At the PBEsol on HSE06 geometries level, interstitial H (charge +1; 5.0 Å into the GaN from the interface at the Ga face (0001) of GaN; nearest its centre are H at 0.0 Å, N at 1.0 Å and Ga at 1.9 Å) in a stack of epitaxial Al₀.₂₅Ga₀.₇₅N constrained to the in-plane lattice of its GaN(0001) substrate (remark: atoms' shifts narrowly missed their lab check; one small model of the interface; the alloy is an ordered stand-in) shows a defect-induced initial-state N 1s CLS of a single atom at 1.0 Å from the centre of the defect of 0.70 eV, a defect-induced initial-state Ga 2p CLS of a single atom at 1.9 Å from the centre of the defect of 1.20 eV, a defect-induced initial-state Ga 2p binding-energy shift averaged over 3 atoms 2.4 Å from the defect center of 0.36 eV, a defect-induced initial-state N 1s binding-energy shift averaged over 3 atoms 2.7 Å from the defect center of 0.54 eV, a defect-induced initial-state N 1s binding-energy shift averaged over 6 atoms 3.3 Å from the defect center of 0.30 eV and a defect-induced initial-state Ga 2p binding-energy shift averaged over 2 atoms 3.4 Å from the defect center of 0.33 eV.

According to PBEsol on HSE06 geometries, an N vacancy (charge +1; 4.6 Å into the amorphous Si2N2O from the interface; nearest its centre are N at 1.5 Å, Si at 1.7 Å and Si at 1.9 Å) in a stack of Si₂N₂O/Si(001) (remark: atoms' shifts narrowly missed their lab check; one small model of the interface) has a defect-induced ΔE_B(N 1s) (initial state, one atom 2.8 Å from the defect center, lower of 2 distinct values there) of 0.37 eV, a defect-induced ΔE_B(N 1s) (initial state, one atom 2.8 Å from the defect center, higher of 2 distinct values there) of 0.54 eV, a defect-induced initial-state N 1s CLS of a single atom at 2.9 Å from the centre of the defect of 0.85 eV, a defect-induced initial-state Si 2p CLS of a single atom at 3.0 Å from the centre of the defect of 0.15 eV, a defect-induced initial-state O 1s CLS of a single atom at 3.0 Å from the centre of the defect of 0.36 eV and a defect-induced initial-state N 1s CLS of a single atom at 3.2 Å from the centre of the defect of 0.68 eV.

At the PBEsol on HSE06 geometries level, a Ga dangling bond (backed by three N) (charge -1; 0.5 Å into the Al0.25Ga0.75N from the interface at the metal face (0001) of Al0.25Ga0.75N; nearest its centre are Ga at 0.0 Å, N at 2.0 Å and N at 2.0 Å) in a stack of Si₃N₄ on the polar planes of Al₀.₂₅Ga₀.₇₅N (remark: atoms' shifts narrowly missed their lab check; one small model of the interface; the defect has rebonded away from its first site) shows a defect-induced initial-state N 1s CLS of a single atom at 3.1 Å from the centre of the defect of -0.50 eV, a defect-induced initial-state Ga 2p CLS of a single atom at 3.2 Å from the centre of the defect of -0.30 eV, a defect-induced ΔE_B(Al 2p) (initial state, one atom 3.2 Å from the defect center, lower of 2 distinct values there) of -0.29 eV, a defect-induced ΔE_B(Al 2p) (initial state, one atom 3.2 Å from the defect center, higher of 2 distinct values there) of -0.18 eV, a defect-induced initial-state Al 2p binding-energy shift averaged over 2 atoms 3.3 Å from the defect center of -0.27 eV and a defect-induced initial-state Ga 2p CLS of a single atom at 3.3 Å from the centre of the defect of -0.25 eV.

According to PBEsol on HSE06 geometries, an N dangling bond (backed by two Si) with Se in place of the N (charge 0; 4.2 Å into the amorphous Si3N4 from the interface; nearest its centre are Se at 0.0 Å, Si at 2.1 Å and Si at 2.2 Å) in a stack of SiO2 on Si3N4 (remark: atoms' shifts narrowly missed their lab check; one small model of the interface) has a defect-induced ΔE_B(N 1s) (initial state, one atom 3.3 Å from the defect center, lower of 2 distinct values there) of 0.04 eV, a defect-induced ΔE_B(N 1s) (initial state, one atom 3.3 Å from the defect center, higher of 2 distinct values there) of 0.21 eV and a defect-induced initial-state N 1s CLS of a single atom at 3.4 Å from the centre of the defect of 0.00 eV.

At the PBEsol on HSE06 geometries level, interstitial H (charge -1; 1.0 Å into the Si from the interface; nearest its centre are H at 0.0 Å, Si at 1.5 Å and N at 2.2 Å) in a stack of Si₃N₄/Si(001) (remark: atoms' shifts narrowly missed their lab check; one small model of the interface) shows a defect-induced initial-state N 1s CLS of a single atom at 3.4 Å from the centre of the defect of -0.12 eV, a defect-induced initial-state N 1s CLS of a single atom at 3.6 Å from the centre of the defect of -0.32 eV and a defect-induced initial-state Si 2p CLS of a single atom at 3.7 Å from the centre of the defect of -0.17 eV.

According to PBEsol on HSE06 geometries, a Ga dangling bond (backed by three N) with Si in place of the Ga (charge 0; 0.6 Å into the GaN from the interface at the Ga face (0001) of GaN; nearest its centre are Si at 0.0 Å, N at 1.9 Å and N at 1.9 Å) in a stack of SiO₂ on the polar planes of GaN (remark: atoms' shifts narrowly missed their lab check; one small model of the interface) has a defect-induced initial-state N 1s CLS of a single atom at 3.5 Å from the centre of the defect of -0.04 eV.